[r2SCAN+rVV10] SrCdSb [C2/m, monoclinic]: shear modulus = 17 GPa, Young's modulus of elasticity = 44 GPa
[GGA-PBEsol] NbPtGe [Pnma]: average volume per atom = 15.7 Å³ per atom